DFT results

At the ωB97M-V//r²SCAN+rVV10 level, the etch step (*N)3SiF + HF(g) + H2O(g) → (*N)2SiF2 + *NH + H2O(g) (HF breaking the Si-N back bond, with H2O as the proton's relay) on amorphous Si3N4 with 4.3 NH2 and 4.3 NH per nm² (bonded neighbors of one Si in the initial state: F (1.59 Å), N (1.73 Å), N (1.76 Å), N (1.78 Å), lateral cell area 1.16 nm²) (remark: r2SCAN+rVV10 missed its lab check on barriers; its edge-sharing tetrahedra may be unusually reactive; one patch of a glass that a learned potential made; one site of one small amorphous model; the surface is metastable, as it has a lower form) shows an activation energy Ea, referenced to the adsorbed state of 1.22 eV and an apparent activation barrier relative to the separated reactants of -0.15 eV.
At the r²SCAN+rVV10 level, the reaction RuO4 → RuO4* (between the inhibitors) at a full inhibitor layer of aniline (bound by aniline → C6H6N* + ½ H2; 5.4 per nm²), less one molecule per cell, on bare Cu(111) (1.48 nm² cell) (remark: not checked against measurements) shows a reaction energy from the separated reactants to the adsorbed products of -3.31 eV.
At the RPBE//r²SCAN+rVV10 level, the reaction GeH4(g) + Cl* → H* + GeH3Cl(g) (exchange with a surface group; the two bonds swap partners) at a surface Si atom on Cl/Si(001)-(2×1) with ε∥ = +1.5% (surface supercell of 2.44 nm²) (remark: not checked against measurements) shows an Ea (relative to the adsorbed state) of 2.04 eV, a relative energy of the transition state (zero = separated reactants) of 2.13 eV, a reverse barrier height with respect to the products in their adsorbed state of 1.20 eV and an energetic span δE, max(Ej − Ei) with state j after state i, desorption included of 2.13 eV.
According to RPBE on rescaled rev-vdW-DF2 geometries, N in place of one Ni atom 3.8 Å below the Si-terminated NiSi2(111) surface (N relaxes off the site) (remark: the same calculation in rev-vdW-DF2 missed its lab check on pure metals; a whole plane shifted sideways, so it may depend on the slab's size) has a ΔE for host + NH3(g) → host with N replacing one Ni + 3/2 H2(g) + Ni(s, ferromagnetic) of 3.50 eV.
At the HSE level, V_O defect in amorphous In2O3 (averaged over sites, Fermi level at EC, chemical potential from ½O2) (remark: a learned potential made the glass; not checked against measurements) shows an energy required to form the defect in charge state +2 of 1.88 eV.
According to ωB97M-V//r²SCAN+rVV10, the reaction Zr(hfac)2* + 2 F* → Zr vacancy + ZrF2(hfac)2(g) at a top Zr atom (originally bonded to 6 F) on amorphous-phase ZrF4 (cell area 1.39 nm²) (remark: not checked against measurements; crowded by its periodic images; one site of one small amorphous model) has a desorption energy of the volatile etch product of 3.44 eV.
At the r²SCAN+rVV10 level, monoclinic (P21/c) ZrO2 with Pb on 9.38% of the cation sites and compensating vacancies on 4.69% of the O sites (stress-free, one quasi-random Zr29Pb3O61 cell) (remark: not checked against measurements) shows a polycrystalline bulk modulus in the Hill approximation of 131 GPa and a Hill-averaged shear modulus of 79 GPa.
According to r²SCAN+rVV10, the reaction O-H* + Hf(NMe2)4 → O-Hf(NMe2)3* + HNMe2 (Hf(NMe2)4 = tetrakis(dimethylamido)hafnium) at a full inhibitor layer of aniline (bound by aniline + OH* → C6H6N* + H2O; 3.6 per nm²), less one molecule per cell, on wurtzite CoO(0001) with 5.7 bridging OH per nm² (a model of cobalt's native oxide) (1.40 nm² cell) (remark: not checked against measurements; the reference layer relaxed to a lower form) has a ΔETS (vs. separated reactants) of 0.04 eV and an activation energy Ea referenced to the adsorbed state of 1.06 eV.
At the r²SCAN+rVV10 level, the tetragonal (P42/nmc) phase of Hf0.5Zr0.5O2 doped with Er on 6.25% of cation sites, with 1.56% of the O sites vacant for charge compensation (0% biaxial strain relative to the polar phase's (001) plane, lowest-energy orientation for this phase, one Hf15Zr15Er2O63 SQS cell) (remark: not checked against measurements; the tetragonal cell is distorted, and is tetragonal only on average) shows a mean optical dielectric constant of 4.83.
At the r²SCAN+rVV10 level, a 6-atom Cu cluster on TiN(111), with a full layer of O in the places of the next N, and H on one O in three (unreacted with the surface) (remark: this method missed its lab check; rests on an intact structure that is metastable against reacting with the surface; an idealized termination; the flat form isn't level) shows an energy of the heaped or upright form less the flat-lying form of -0.50 eV.
According to r²SCAN, decohesion between adjacent (111) planes in SiC (F-43m) (cleaved between atomic layers 1.89 Å apart, one surface Si-terminated and the other C-terminated) has a cleavage stress σ at an opening of 0.15 Å (unrelaxed) of 35.8 GPa, a cleavage stress σ at an opening of 0.3 Å (unrelaxed) of 52.0 GPa, a cleavage stress σ at an opening of 0.45 Å (unrelaxed) of 57.5 GPa, a cleavage stress σ at an opening of 0.51 Å (unrelaxed) of 57.8 GPa, a cleavage stress σ at an opening of 0.6 Å (unrelaxed) of 57.2 GPa and a cleavage stress σ at an opening of 0.8 Å (unrelaxed) of 52.7 GPa.
According to GGA-PBEsol, a single W adatom on Pt_1ML/W(110) (pseudomorphic) (remark: the same calculation in r2SCAN+rVV10 missed its lab check on metal adatoms; the added element's arrangement is assumed) has an Eb of the adatom relative to the free atom (negative = bound) of -5.946 eV.
According to PBEsol on rescaled r²SCAN geometries, an isolated 0.86 nm thick (0001) slab of Os (P63/mmc) (4-atomic-layer-thick film) (remark: not checked against measurements) has an energy per atom relative to the bulk crystal at 0 K of 0.685 eV atom⁻¹ and an excess energy normalized by the nominal surface area at 0 K of 3.40 J/m^2.
According to rev-vdW-DF2, SiCl3/ScSi(010) (Sc/Si-terminated, axis convention c < a < b) (remark: the program warned about an electronic state; some starts fell apart, so it may be short-lived) has a shortest Si–Sc bond length between adsorbate and surface of 2.70 Å, a shortest Cl–Sc bond length between adsorbate and surface of 2.60 Å and a largest Cl-Si bond length inside the adsorbate of 2.48 Å.
According to r²SCAN-D4//ωB97X-D3(BJ), the CoBr(CO)⁻ + CO channel of dissociative attachment to CoBr(CO)2 in the gas phase (remark: not checked against measurements) has a thermodynamic energy threshold E_thr at 0 K of -0.74 eV.
According to r²SCAN+rVV10, a freestanding (111) membrane of 5 cation layers taken from the rhombohedral R3 polymorph of HfO2 (indexed on a 5.1 × 5.1 × 5.1 Å cell, 1×2 cell, with 1 × (O²⁻ added on the positive face and O²⁻ taken off on the negative face) per 88 Å² cell, faces named by its polarization as cut) (remark: not checked against measurements; the film left that phase as it relaxed, and what it became depends on the search) has an ECoN in cation layer 1 (numbered from the positive face of the polarization) of 5.7, an ECoN in cation layer 2 (numbered from the positive face of the polarization) of 6.8, an ECoN in cation layer 3 (numbered from the positive face of the polarization) of 6.8, an ECoN in cation layer 4 (numbered from the positive face of the polarization) of 6.8 and an ECoN in cation layer 5 (numbered from the positive face of the polarization) of 5.7.
At the r²SCAN level, an In atom (bonded to 5 O; to 6 O without the defect; 2.71 Å from the defect) at an O vacancy (charge 0; the missing O was bonded to 3 In and 1 Ga; nearest metals In at 1.7 Å, In at 2.0 Å, Ga at 2.2 Å, In at 2.7 Å and Ga at 3.3 Å) in amorphous indium gallium oxide with an atomic In:Ga ratio of 2:1 (remark: such values missed their lab check, which had only other elements; a learned potential made the glass; includes a lasting rearrangement of the glass) shows a ¹¹⁵In C_Q of 250 MHz and an asymmetry ηQ of the quadrupole coupling tensor of 0.88.
According to TASK on r²SCAN+rVV10 geometries, P-substituted 2H-WSe2 (P63/mmc, 6.25% of the Se sublattice, 2.0×10²¹ dopants/cm³) (layered bulk, neutral dopants in a periodic supercell, undoped r2SCAN+rVV10 lattice parameters, without SOC) (remark: not checked against measurements) has a rigid-band Fermi energy measured downward from the valence band edge of the dopant-free host at matched hole density of 0.460 eV and a density of states at the Fermi energy for a rigid-band model of the pristine host with equal hole density of 1.1e+22 per eV per cm³.
According to GGA-PBEsol, migration of the Mn_Ir–V_Ir pair in face-centered cubic Ir (path: the lowest for long-range travel) (remark: a rival form or path lies close; this method missed its lab check) has a migration volume (positive if pressure raises the barrier) of 2.1 Å3, a rate of change of the diffusion barrier with equibiaxial tensile strain in the (111) plane, lowest value over orientations of -126 meV/%, a strain derivative of the migration barrier for biaxial strain in the (111) plane (tensile positive), maximum over orientations of -53 meV/%, a min. dE_m/dε over orientations (uniaxial stress ∥ [100], tensile ε > 0) of -140 meV/% and a maximum strain derivative of the migration barrier over orientations, uniaxial stress along [100] (tensile strain positive) of 37 meV/%.
According to ωB97M-V//ωB97X-D3(BJ), the gas-phase dissociation (COF)2⁻ → CFCFO⁻ + O (parent molecule: oxalyl fluoride) (remark: not checked against measurements) has an energy change on dissociation at 0 K of 6.84 eV.
At the r²SCAN-D4//rev-vdW-DF2 level, solid C4H14N2Si2 (SMILES CN(C)N1[SiH2]CC[SiH2]1) (molecular solid crystallizing in P21/c, primitive cell containing 4 formula units) (remark: the same calculation in rev-vdW-DF2 missed its lab check on differences between like compounds) shows a static energy of sublimation ΔE_sub, phonons and molecular vibrations excluded of 68.8 kJ mol⁻¹, an enthalpy of sublimation at 298 K of 64.1 kJ mol⁻¹ and a D4 dispersion correction to the static sublimation energy of 43.2 kJ mol⁻¹.
At the r²SCAN level, a Zn atom (with a share of the trapped electrons; neighbours O at 1.92 and 1.95 Å; nearest metal In at 2.53 Å; 2.09 Å from the defect) at an O vacancy (charge 0; the missing O was bonded to 2 In and 1 Zn; nearest metals In at 1.8 Å, Zn at 2.1 Å, In at 2.5 Å, Ga at 3.1 Å and Ga at 3.6 Å) in amorphous InGaZnO4 of low density (5.24 g/cm³) (remark: a learned potential made the glass) shows a number of s electrons gained within the atom's sphere on introducing the defect of 0.08.
At the RPBE level, Ru at the coincidence-site-lattice interface Cu(111)/bcc Ta(110) (1 solute per 0.78 nm², 14:10 surface unit cell match, twist angle 10.2°, Ta strain 3.1% and -2.7%) (remark: the same calculation in r2SCAN missed its lab check; an idealized interface, with no sites tried inside the Ta; the conductor would break within itself first) shows a change in Griffith work of interfacial separation per solute atom (Rice-Wang, negative if embrittling), solute on the copper fracture surface of 1.30 eV.
At the optB88-vdW//rev-vdW-DF2 level, the reaction Mo(NH)(PF3)2* → Mo(PF3)2* + NH* on Mo/N-terminated β-Mo2N(001) (remark: the same calculation in rev-vdW-DF2 missed its lab check) shows a reaction barrier measured from the adsorbed reactant of 0.49 eV.
At the ωB97M-V//ωB97X-D3(BJ) level, gaseous GaH3(C2H4) (name: (ethylene)trihydridogallium) shows a H 1s character of the orbital vacated on vertical ionization of 64 %, a Ga 4p character of the orbital vacated on vertical ionization of 27 %, a fraction of the vertically ionized orbital outside the occupied free-atom shells of 4 % and a r_rms of the orbital vacated on vertical ionisation of 1.8 Å.
According to ωB97M-V//ωB97X-D3(BJ), gaseous GaMe2(SiMe3) (name: dimethyl(trimethylsilyl)gallium) (remark: not checked against measurements) has a VIE of 8.28 eV, an adiabatic IE of 7.46 eV, an electron affinity (adiabatic) of 0.16 eV and an anion VDE of 0.83 eV.
According to HSE06 ΔSCF on r²SCAN geometries, an O atom (neighbours Ga at 1.80 Å (which has 4 O), Zn at 1.96 Å (4 O), In at 2.16 Å (5 O); 2.72 Å from the defect) at interstitial H (charge -1; as H on metal; nearest metals Zn at 1.6 Å, Zn at 1.9 Å, Zn at 2.6 Å, Zn at 2.8 Å and Zn at 2.9 Å) in amorphous mixed oxide of indium, gallium and zinc in the atomic proportions 1:1:4 (remark: not checked against measurements; a learned potential made the glass; usually not the lowest form at this charge; includes a lasting rearrangement of the glass; without the cell's charged background, about 0.2 eV higher per unit of positive charge) has an EB(O 1s) − ⟨EB(O 1s, defect-free film)⟩ of -0.16 eV.
According to GGA-PBEsol, an α-PbO2-type (TiO2)_8 cell with Ga occupying 4 and Ta occupying 4 of the Ti positions (relaxed to zero stress, lowest-energy configuration sampled) (remark: the same calculation in r2SCAN+rVV10 missed its lab check; these methods wrongly put other TiO2 phases below rutile; the α-PbO2-type cell's phonons weren't tested) has an E_rel (rutile reference) of -104.0 meV per formula unit.
According to PBE0-D3(BJ)//ωB97X-D3(BJ), the fragmentation of gaseous CoO(OH) into CoO and OH⁻ upon electron capture (remark: not checked against measurements) has a thermodynamic energy threshold E_thr at 0 K of 2.34 eV.
According to transition-state theory on optB88-vdW//r²SCAN+rVV10, the reaction Ti(NMe2)4 → Ti(NMe2)3* + NMe2* (Ti(NMe2)4 = tetrakis(dimethylamido)titanium) at a full inhibitor layer of butanethiol (bound by BuSH → C4H9S* + ½ H2; 5.7 per nm²), less one molecule per cell, on bare (0001) face of ruthenium (supercell area 1.57 nm², p_gas = 10 Pa) (remark: not checked against measurements; from a constrained structure, not a true saddle; with estimated vibrations) has a decadic logarithm of the rate coefficient in s⁻¹ for reaction out of the adsorbed state at 250 °C of -38.7.
At the LAK on r²SCAN geometries level, an H atom (neighbours Zn at 1.55 Å (which has 3 O), In at 2.20 Å (5 O); nearest O at 2.35 and 2.44 Å) at interstitial H (charge -1; as H on metal; nearest metals Zn at 1.5 Å, In at 2.2 Å, Zn at 2.5 Å, In at 2.6 Å and Zn at 2.8 Å) in amorphous indium zinc oxide with an atomic In:Zn ratio of 1:2 (remark: such values missed their lab check, which had only other elements; a learned potential made the glass; usually not the lowest form at this charge; includes a lasting rearrangement of the glass) shows a ²H quadrupolar coupling constant (C_Q) of 0.082 MHz and an asymmetry ηQ of the quadrupole coupling tensor of 0.12.
At the LDA level, monoclinic Hf0.5Zr0.5O2 (P21/c) alloyed with Ti at 37.5% of the metal sites (zero pressure, one Ti12Hf10Zr10O64 SQS) shows a ⟨ε^S⟩, static relative permittivity of 23.7, a minimum principal value of the static relative permittivity tensor at fixed strain of 17.7, an intermediate principal clamped static permittivity ε^S of 24.6 and a largest principal static relative permittivity ε^S of 28.7.